a Si dangling bond (backed by three Si) near the interface of Al2O3 on Si(001) (0.5 Å into the Si from interface 2, the lower (001) face of Si against Al2O3, total charge 0, reaction: among the atoms of Si• + HCl, a step that breaks O-H) was studied in r2SCAN (remark: one path at one site in one model; a more direct path may be much lower; more than one step, with one saddle converged; not checked against measurements), where its TS energy referenced to the separated reactants, neutral dangling bond and gas-phase HCl equals 0.62 eV.
Within r2SCAN+rVV10, an isolated Fe adatom at the B-type step (triangular microfacet) on Cu(111) is found to have a d(Cu)_min at the bottom of the step of 2.39 Å, a Bader net atomic charge at the bottom of the step of 0.39 e and an unsigned Hirshfeld atomic spin moment at the foot of the step of 3.36 μ_B.